DFT results

| compound | space group | system | functional | orientationally averaged effective hole mass (harmonic average) [m_0] |
|---|---|---|---|---|
| Po2Bi2S | R-3m, rhombohedral | two-dimensional structure, number of layers: 1 | LDA | 0.307 |